Calculated properties

Within r²SCAN on r²SCAN+rVV10 geometries, one H2 molecule in GeSe2 with an amorphous structure (lowest-energy site in one cell, centered 3.24 Å from the nearest atom of the pristine glass, shortest contact H–Se 3.01 Å) (remark: not checked against measurements; a learned potential made the glass) is found to have an energy of solution from the gas phase (negative if energetically favourable) of -0.03 eV. a single F-for-O substitution in an amorphous InGaZnO4 model obtained by cooling at 3 K ps⁻¹ (per-site values, averaged) was studied in HSE06 (remark: a learned potential made the glass; not checked against measurements; some of the neutral vacancies are shallow in r2SCAN, and may ionise in a larger cell), where its Fermi level, counted upwards from the conduction band minimum, at which the ion takes two electrons and parts into a neutral O vacancy and a distant ion (charge +1) equals 0.63 eV. single Re atom on freestanding 1H-MoSe2 monolayer with an Se divacancy formed by removing the top and bottom Se atoms of one column was studied in RPBE on r²SCAN+rVV10 geometries (remark: the same calculation in r2SCAN+rVV10 missed its lab check), where its binding energy at the most stable site, relative to the free atom (positive = bound) equals 4.00 eV, its relative energy of the permeation transition state (reference: isolated atom) equals -2.61 eV, its energy at the most stable site relative to an adatom on the pristine sheet equals -3.43 eV and its ΔETS for passing through the sheet (ref. adatom on pristine sheet) equals -2.04 eV. Within r²SCAN+rVV10//rev-vdW-DF2, the dissociation of adsorbed CH3N into adsorbed CH2N and H on the Co/Si-terminated CoSi2(110) surface (remark: the same calculation in rev-vdW-DF2 missed its lab check) is found to have a forward barrier Ea,fwd, referenced to the adsorbed reactant of 1.28 eV. the aqueous cleavage of the Si-N bond of SiF3-NHSi(NH2)3 (a cluster model of silicon nitride) by HF2⁻ (3 further explicit waters, etchant at 1 mol/L, associative path) was studied in r²SCAN-D4/SMD//B3LYP-D4 (remark: this method missed its lab check), where its Gibbs free energy of the third intermediate (adduct) relative to the separated reactants at 25 °C equals -92.5 kJ/mol, its ΔG‡ of TS4 (Si–N bond scission) measured from the separated reactants at 25 °C equals -54.3 kJ/mol and its Gibbs free energy of the product complex relative to the separated reactants at 25 °C equals -87.6 kJ/mol. a shorted metal-ferroelectric-metal structure of Pca2_1 ZrO2(001) with Mo(110) as top and bottom electrodes (8 cation planes thick, bcc Mo strained to fit the film, abrupt single-domain model, polarization counted from cubic fluorite, with 1/2 F added for each outermost cation at its top interface, at the bottom electrode) was studied in r²SCAN+rVV10 (remark: this method missed its lab check; includes any change in the interface's bonding), where its electron barrier change ΔΦn upon polarization switching (away from the electrode minus toward it) equals 0.00 eV and its effective screening length λ_eff equals 0.000 Å. Within HSE06, germanium-site platinum in rutile germania [P4_2/mnm] (charge +1, spin 1/2, about D2h symmetry, nucleus: O with 1 Pt at 1.91 Å and 2 Ge at 1.92 Å, 1.91 Å from the atom with the most spin, mean of 2 alike) is found to have a smallest-magnitude principal value of the ¹⁷O hyperfine tensor of 10.3 MHz, an intermediate-magnitude principal value of the ¹⁷O hyperfine tensor of 11.3 MHz, a largest-magnitude principal value of the ¹⁷O hyperfine tensor of -68.4 MHz and a core-polarization contribution to the ¹⁷O isotropic hyperfine coupling constant of 22.0 MHz. Silicon-site titanium adjacent to carbon-site chlorine in 4H-silicon carbide (4H polytype, charge -1, spin 1, on the quasi-cubic site of C and the quasi-cubic site of Si, about Cs symmetry, nucleus: Ti with 4 C at 2.05 to 2.47 Å and 1 Cl at 2.37 Å, part of the defect and with the most spin) was studied in DD-PBE0 on HSE06 geometries (remark: not checked against measurements), where its CQ(⁴⁷Ti) equals 35.7 MHz. a parallel-plate capacitor of wurtzite-type AlN(0001) with both V(111) plates grounded (thickness 8 cation planes, bcc-V strained in plane to the ferroelectric, atomically sharp interfaces, monodomain) was studied in r²SCAN+rVV10 (remark: not checked against measurements; an electrode reconstructed), where its out-of-plane polarisation at the film centre normalised to the bulk value equals 100 %. An O atom (bonded to 3 In; 3.17 Å from the defect) at an O vacancy (charge 0; the missing O was bonded to 3 In; nearest metals In at 1.6 Å, In at 1.7 Å, In at 2.0 Å and In at 3.8 Å) in a-In-Zn-O (cation ratio In:Zn = 5:1) was studied in LAK on r²SCAN geometries (remark: such values missed their lab check; a learned potential made the glass), where its ¹⁷O C_Q equals 3.30 MHz. A Si atom (in a molecule with no bond to the surface; bonded to H and 3 N) of intact adsorbed SiH(NMe2)3 on SiO2(101) (α-cristobalite, OSiMe3: 2.4 nm⁻², OH: 2.4 nm⁻²) (adsorbate coverage of 0.61 per nm²) was studied in HSE06 ΔSCF on r²SCAN+rVV10 geometries (remark: its lab check passed, but had no case like this; one of several forms of this termination), where its binding energy Eb of the silicon 2p3/2 level with respect to the vacuum level of the surface without adsorbates (calibrated to one measured line) equals 105.89 eV and its XPS chemical shift of Si 2p3/2 from the substrate component equals -1.97 eV. An O atom (bonded to 2 In and 1 Ga; 3.13 Å from the defect) at an O vacancy (charge 0; the missing O was bonded to 2 In, 1 Ga and 1 Zn; nearest metals Zn at 1.7 Å, Ga at 1.7 Å, In at 2.4 Å, In at 2.4 Å and Ga at 3.3 Å) in amorphous oxide with a metal composition of In:Ga:Zn = 4:1:1 was studied in r2SCAN (remark: such values missed their lab check; a learned potential made the glass), where its ¹⁷O C_Q equals 5.56 MHz and its EFG tensor asymmetry equals 0.28. the gas-phase insertion Ta(CH3)3Cl2 + SiCl2 → Ta(SiCl2CH3)(CH3)2Cl2 was studied in r²SCAN-D4 on a saddle from the learned potential OrbMol-v2 (remark: not checked against measurements; DFT didn't confirm this saddle), where its electronic energy of the singlet transition state relative to the separated reactants equals -15.4 kJ/mol. Within r²SCAN on HSE06 geometries, the oxygen vacancy adjacent to zirconium-site titanium in monoclinic zirconium dioxide (charge +1, spin 1/2, on the O site with 3 Zr at a mean 2.09 Å, about C1 symmetry, nucleus: O with 1 Ti at 2.12 Å and 3 Zr at 2.14 to 2.25 Å, 2.12 Å from the atom with the most spin) is found to have a CQ(¹⁷O) of 0.33 MHz and a net unpaired spin inside the atomic Voronoi polyhedron of 0.016 electrons. Niobium-site cobalt in B-niobium(V) oxide was studied in HSE06 (remark: this method missed its lab check on levels), where its zero-phonon line (ZPL) for hole capture at q = -3 equals 2.27 eV, its relaxation energy E_rel (hole capture, initial charge -3) equals 0.86 eV, its average phonon energy ⟨ħω⟩ for hole trapping at a defect of charge -3 equals 83 meV, its Huang–Rhys factor S (lower bound, hole capture, q = -3) equals 10.4, its classical nonradiative hole-trapping barrier (defect charge -3 before capture) equals 0.58 eV and its Eem (radiative h⁺ capture, initial charge -3) equals 1.41 eV. The recoil ejection of Mo from the surface of initially bare Mo(100), then modified (added S: 1.3 per nm²) (kick along the outward normal to the Mo atom, which has 9 Mo-Mo and 1 Mo-S bonds to the surface and lies 1.42 Å below the highest atom, 0.79 nm² cell at 0 K) was studied in r²SCAN+rVV10 on r²SCAN geometries (remark: the same calculation in r2SCAN missed its lab check on differences between elements' cohesive energies; r2SCAN probably overstates the slab's magnetism), where its rigid dissociation energy for loss of neutral Mo (no atoms relaxed) equals 6.99 eV. F on N's site next to Mn on Ga's site in wurtzite GaN [P63mc] (charge -1, spin 5/2, about C1 symmetry, nucleus: F with 2 Ga at 1.88 to 2.13 Å and 1 Mn at 2.09 Å, part of the defect, 2.09 Å from the atom with the most spin) was studied in HSE06 (remark: in a test radical the isotropic part was over 25% off the all-electron value), where its smallest-magnitude principal value of the ¹⁹F hyperfine tensor equals 69.8 MHz, its ¹⁹F principal hyperfine coupling constant (intermediate in magnitude) equals 80.7 MHz, its principal value of A(¹⁹F) with the largest magnitude equals 103 MHz and its core-polarization contribution to the isotropic ¹⁹F hyperfine constant equals -5.42 MHz. A Si atom (bonded to 3 O at 1.56 to 1.66 Å and 1 F at 1.66 Å; bonded to the added F; 0.6 Å into the amorphous HfO2 from the SiO2/HfO2 interface nearest the channel's upper face) at an O vacancy with added F (charge +1; at the SiO2/HfO2 interface nearest the channel's upper face) in a stack of La-doped HfO2/SiO2 on Si(001) was studied in r²SCAN ΔSCF on HSE06 geometries (remark: atoms' shifts narrowly missed their lab check; one small model of the interface; a final state kept from drawing electrons into an empty level; the frozen core made Si's shifts 12% too large in test molecules), where its Si 2p binding energy shift with respect to the same atom without the defect equals 1.43 eV. A Ga atom (bonded to 4 O; to 5 O without the defect; 3.68 Å from the defect) at an O vacancy (charge 0; the missing O was bonded to 1 In, 1 Ga and 1 Zn; nearest metals Zn at 1.6 Å, Ga at 1.6 Å, In at 2.2 Å, Ga at 3.2 Å and Ga at 3.7 Å) in amorphous oxide with a metal composition of In:Ga:Zn = 3:2:1 was studied in r2SCAN (remark: such values missed their lab check; a learned potential made the glass; the sign means little, as η is near 1), where its ⁷¹Ga quadrupolar coupling constant C_Q equals 23.1 MHz and its EFG tensor asymmetry equals 0.98. heavily doped InAs (F-43m) with 1.56% substitution of In by Tl ([Tl] = 2.8×10²⁰ cm⁻³) (periodic impurity array (q = 0), undoped r2SCAN+rVV10 latt. params., w/o SOC) was studied in TASK on r²SCAN geometries (remark: not checked against measurements), where its rms electron–impurity matrix element times supercell volume at momentum transfer 0.45 Å⁻¹, 1.25 eV from the band edge equals 100 eV Å³. the reaction AlH(CH3)2* → AlH(CH3)* + CH3* on Al-terminated RuAl(100) precovered with 2.5 Me-amd per nm² (1.61 nm² cell, Me-amd: N,N'-dimethylacetamidinate) was studied in r²SCAN+rVV10//rev-vdW-DF2 (remark: the same calculation in rev-vdW-DF2 missed its lab check on clean surfaces' barriers; the clean surface's cell may differ in width), where its ΔEa,app (covered − clean), with gas-phase reference states equals 0.59 eV. Within RPBE//rev-vdW-DF2, bond scission SiH2Cl2* → SiHCl2* + H* on the δ-Ni2Si(100) slab (b < a < c) terminated in Ni and precovered with 22.9 Ni per nm² (in-plane cell area 1.05 nm²) (remark: not checked against measurements; an adsorbed state may be short-lived; it may split as it lands) is found to have a ΔEr (each adsorbed species calculated separately) of -1.77 eV. The hydrogen interstitial adjacent to hafnium-site titanium in o-hafnia [Pca2_1] (charge +2, spin 1/2, about C1 symmetry, nucleus: Ti with 7 O at 1.89 to 2.43 Å and 1 H at 2.33 Å, part of the defect, 2.07 Å from the atom with the most spin) was studied in DD-PBE0 on HSE06 geometries (remark: transition-metal guests' couplings missed their lab check; the electron may be partly the host's own; the orbital term is left out, and may be large), where its ⁴⁷Ti anisotropic hyperfine coupling b (A∥ = a + 2b) equals 0.23 MHz. Within rev-vdW-DF2, Al(N(CH3)2)Cl(ads) on NiAl(100) (Al-terminated) is found to have a shortest bond from adsorbate Al to surface Al of 2.66 Å, a shortest N–Al bond length between adsorbate and surface of 1.99 Å, a d_Al–N of the adsorbed species of 1.99 Å, a d_C–N of the adsorbed species of 1.49 Å and a d_Al–Cl of the adsorbed species of 2.15 Å.